First-principles data

| Compound | Symmetry | lab value | Method | Remark | Result |
|---|---|---|---|---|---|
| KNaCu2Br4 | I222 | - | PET-OMat-S (machine-learned potential) | - | arithmetic mean of the Voigt and Reuss shear moduli 3.19 GPa; aggregate Young's modulus Y (VRH) 8.62 GPa; ν_VRH 0.350; longitudinal wave velocity of the polycrystalline aggregate 2.022 km/s; polycrystalline transverse sound velocity 0.972 km/s; elastic-constant Debye temperature T_D 103.3 K |
| hexagonal CsLiS | P-6m2 | - | MACE-MPA-0 (machine-learned potential) | - | arithmetic mean of the Voigt and Reuss shear moduli 15.68 GPa; aggregate Young's modulus Y (VRH) 38.85 GPa; elastic tensor component C11 54.48 GPa; elastic tensor component C12 17.88 GPa; elastic tensor component C13 9.20 GPa; elastic tensor component C33 44.15 GPa |
| tetragonal Sc2TiN3 | I4/mmm | - | SevenNet-l3i5 (machine-learned potential) | - | arithmetic mean of the Voigt and Reuss shear moduli 136.5 GPa; aggregate Young's modulus Y (VRH) 341.5 GPa; elastic tensor component C11 403.4 GPa; elastic tensor component C12 150.8 GPa; elastic tensor component C13 128.8 GPa; elastic tensor component C33 429.7 GPa |
| rhombohedral KSbSe2 | R-3m | - | PET-OMat-S+D3(BJ) (machine-learned potential) | - | arithmetic mean of the Voigt and Reuss shear moduli 21.93 GPa; aggregate Young's modulus Y (VRH) 55.23 GPa; elastic tensor component C11 70.85 GPa; elastic tensor component C12 18.09 GPa; elastic tensor component C13 26.32 GPa; elastic tensor component C33 60.50 GPa |
| tetragonal BeAl2Se4 | I-4 | - | DFT (PBEsol) | - | arithmetic mean of the Voigt and Reuss shear moduli 30.92 GPa; aggregate Young's modulus Y (VRH) 76.67 GPa; elastic tensor component C11 74.99 GPa; elastic tensor component C12 38.95 GPa; elastic tensor component C13 34.70 GPa; elastic tensor component C33 75.78 GPa |
| orthorhombic Ca2PSb2 | Immm | - | MACE-MPA-0 (machine-learned potential) | - | arithmetic mean of the Voigt and Reuss shear moduli 26.20 GPa; aggregate Young's modulus Y (VRH) 66.65 GPa; ν_VRH 0.272; longitudinal wave velocity of the polycrystalline aggregate 4.320 km/s; polycrystalline transverse sound velocity 2.417 km/s; elastic-constant Debye temperature T_D 269.5 K |
| tetragonal CdNbPd2 | P4/mmm | - | SevenNet-0 (machine-learned potential) | - | arithmetic mean of the Voigt and Reuss shear moduli 24.81 GPa; aggregate Young's modulus Y (VRH) 70.25 GPa; elastic tensor component C11 146.9 GPa; elastic tensor component C12 123.8 GPa; elastic tensor component C13 139.0 GPa; elastic tensor component C33 187.1 GPa |
| rhombohedral Ca2HgZnSe4 | R3m | - | PET-MAD-S 1.6 (machine-learned potential) | - | arithmetic mean of the Voigt and Reuss shear moduli 7.76 GPa; aggregate Young's modulus Y (VRH) 21.86 GPa; elastic tensor component C11 55.65 GPa; elastic tensor component C12 29.27 GPa; elastic tensor component C13 29.48 GPa; elastic tensor component C33 79.02 GPa |
| VAu3 | I4/mmm | - | SevenNet-l3i5 (machine-learned potential) | not the ground state; doubtful: it relaxed to a cell whose proportions differ from the given one's by over 8% | arithmetic mean of the Voigt and Reuss shear moduli 25.14 GPa; aggregate Young's modulus Y (VRH) 70.83 GPa; elastic tensor component C11 173.3 GPa; elastic tensor component C12 91.50 GPa; elastic tensor component C13 124.9 GPa; elastic tensor component C33 135.2 GPa |
| monoclinic PbMnBr2I2 | C2/m | - | MACE-MPA-0+D3(BJ) (machine-learned potential) | - | arithmetic mean of the Voigt and Reuss shear moduli 8.61 GPa; aggregate Young's modulus Y (VRH) 21.72 GPa; ν_VRH 0.261 |
| trigonal K2ThSb2 | P-3m1 | - | PET-OMat-S (machine-learned potential) | - | arithmetic mean of the Voigt and Reuss shear moduli 11.40 GPa; aggregate Young's modulus Y (VRH) 27.91 GPa; elastic tensor component C11 45.55 GPa; elastic tensor component C12 15.88 GPa; elastic tensor component C13 11.45 GPa; elastic tensor component C33 13.74 GPa |
| tetragonal ordered Ta0.5Nb2.5Si | P-4m2 | - | PET-MAD-S 1.6 (machine-learned potential) | - | arithmetic mean of the Voigt and Reuss shear moduli 67.94 GPa; aggregate Young's modulus Y (VRH) 174.9 GPa; highest phonon frequency at q = 0 for the cell used in the calculation 273.4 cm^-1; mixing enthalpy with respect to Pm-3n Nb3Si and Pm-3n Ta3Si 3.802 meV/atom; ν_VRH 0.287; longitudinal wave velocity of the polycrystalline aggregate 5.107 km/s |
| Zr2HfIn3 | P4/mmm | - | PET-OMAD-S (machine-learned potential) | - | arithmetic mean of the Voigt and Reuss shear moduli 47.10 GPa; aggregate Young's modulus Y (VRH) 122.0 GPa; elastic tensor component C11 154.4 GPa; elastic tensor component C12 64.78 GPa; elastic tensor component C13 77.47 GPa; elastic tensor component C33 141.9 GPa |
| monoclinic YLu2F3Br6 | C2/m | - | rVV10 | - | arithmetic mean of the Voigt and Reuss shear moduli 16.63 GPa; aggregate Young's modulus Y (VRH) 41.44 GPa; highest phonon frequency at q = 0 for the cell used in the calculation 508.6 cm^-1; mixing enthalpy with respect to Immm YFBr2 and Immm LuFBr2 0.101 meV/atom; ν_VRH 0.246 |
| rhombohedral In3B2AsSb4 | R3m | - | PET-OMAD-S (machine-learned potential) | doubtful: the cell isn't fully relaxed | arithmetic mean of the Voigt and Reuss shear moduli 9.85 GPa; aggregate Young's modulus Y (VRH) 27.91 GPa; elastic tensor component C11 75.14 GPa; elastic tensor component C12 37.77 GPa; elastic tensor component C13 40.14 GPa; elastic tensor component C33 128.4 GPa |
| PtAl4Sn | P4/mmm | - | PET-OMat-S (machine-learned potential) | - | arithmetic mean of the Voigt and Reuss shear moduli 14.74 GPa; aggregate Young's modulus Y (VRH) 41.58 GPa; elastic tensor component C11 120.0 GPa; elastic tensor component C12 55.46 GPa; elastic tensor component C13 64.75 GPa; elastic tensor component C33 91.81 GPa |
| Cu2TlAlS4 | I-42m | - | DFT (PBEsol) | - | arithmetic mean of the Voigt and Reuss shear moduli 27.96 GPa; aggregate Young's modulus Y (VRH) 74.84 GPa; elastic tensor component C11 99.15 GPa; elastic tensor component C12 65.98 GPa; elastic tensor component C13 65.89 GPa; elastic tensor component C33 100.0 GPa |
| Pt2Pd2Co3Ni | C2/m | - | EAM (force field) | - | arithmetic mean of the Voigt and Reuss shear moduli 63.31 GPa; aggregate Young's modulus Y (VRH) 173.0 GPa; highest phonon frequency at q = 0 for the cell used in the calculation 275.6 cm^-1; ν_VRH 0.366; longitudinal wave velocity of the polycrystalline aggregate 4.720 km/s; polycrystalline transverse sound velocity 2.167 km/s |
| tetragonal CaAg2In | P4/mmm | - | PET-OMAD-S (machine-learned potential) | - | arithmetic mean of the Voigt and Reuss shear moduli 20.88 GPa; aggregate Young's modulus Y (VRH) 55.67 GPa; elastic tensor component C11 83.17 GPa; elastic tensor component C12 36.95 GPa; elastic tensor component C13 47.77 GPa; elastic tensor component C33 69.21 GPa |
| tetragonal germanium dioxide | I41/amd | GeO2 (amorphous): Young's modulus 43.1 GPa; GeO2 (amorphous, vitreous): shear modulus 18.9 GPa (77 K) | PET-OMAD-S (machine-learned potential) | - | arithmetic mean of the Voigt and Reuss shear moduli 88.50 GPa; aggregate Young's modulus Y (VRH) 227.4 GPa; elastic tensor component C11 344.2 GPa; elastic tensor component C12 79.15 GPa; elastic tensor component C13 124.8 GPa; elastic tensor component C33 246.1 GPa |
| rhombohedral InGa4P3As2 | R3m | - | GFN1-xTB (tight binding) | - | arithmetic mean of the Voigt and Reuss shear moduli 32.23 GPa; aggregate Young's modulus Y (VRH) 83.16 GPa; elastic tensor component C11 113.6 GPa; elastic tensor component C12 44.03 GPa; elastic tensor component C13 37.83 GPa; elastic tensor component C33 127.7 GPa |
| monoclinic barium selenite | P21/m | - | DFT (r2SCAN) | - | arithmetic mean of the Voigt and Reuss shear moduli 26.72 GPa; aggregate Young's modulus Y (VRH) 68.20 GPa; ν_VRH 0.276; longitudinal wave velocity of the polycrystalline aggregate 4.146 km/s; polycrystalline transverse sound velocity 2.306 km/s |
| orthorhombic InGa3Al2As6 | Pmm2 | - | DFT (r2SCAN) | - | arithmetic mean of the Voigt and Reuss shear moduli 42.58 GPa; aggregate Young's modulus Y (VRH) 106.4 GPa; ν_VRH 0.249; Vickers hardness (empirical model) 6.430 GPa; longitudinal wave velocity of the polycrystalline aggregate 5.136 km/s |
| NaSnAs | P63mc | - | PET-OMat-S+D3(BJ) (machine-learned potential) | - | arithmetic mean of the Voigt and Reuss shear moduli 17.96 GPa; aggregate Young's modulus Y (VRH) 44.40 GPa; elastic tensor component C11 66.24 GPa; elastic tensor component C12 16.03 GPa; elastic tensor component C13 16.13 GPa; elastic tensor component C33 34.77 GPa |